Calculations on Cd3Hg2SSe4 in R3m with r²SCAN (remark: doubtful: the gap is so narrow that the bands may be crossed or inverted) yield a computed band gap of 0.1 eV.

Calculations on iron titanium silicide (Fe4TiSi3) in P4/mmm, tetragonal (+1% biaxial strain in the (001) plane) with HSE yield a computed band gap of 1.1 eV.

With r2SCAN+D4, we obtain for carbon dioxide-III in Cmce, orthorhombic a computed band gap of 7.3 eV.

With TASK, we obtain for Au3NbS3Se in R3m a computed band gap of 1.2 eV.

Calculations on C3H3N7S3 in P-1 (at 4.5 GPa) with HSE06+D3 yield a computed band gap of 1.2 eV.

Calculations on indium aluminum antimonide (In3AlSb4) in Amm2, orthorhombic with B3LYP yield a computed band gap of 0.9 eV.

With r2SCAN-L, we obtain for Hf2CN in Pmm2, orthorhombic a computed band gap of 0.0 eV.

Calculations on tin rhenium telluride (SnReTe4) in C2/m, monoclinic with DFT-LDA yield a computed band gap of 0.0 eV.

With GGA-PBEsol, we obtain for Rh5PtNi4 intermetallic in P3m1, trigonal (-3.6% uniaxial strain along [0001]) (remark: doubtful) a computed band gap of 0.0 eV.

Calculations on Ta2HgBr6 in C2/m with HSE06+D3(BJ) yield a computed band gap of 0.0 eV.

With HSE, we obtain for calcium zirconium nitride (CaZrN2) in R-3m, rhombohedral (P2/m order with 50% unlike pairs) a computed band gap of 1.4 eV.

Calculations on CaSnC2O6 in R-3 with GW (G0W0@HSE06) yield a computed band gap of 6.0 eV.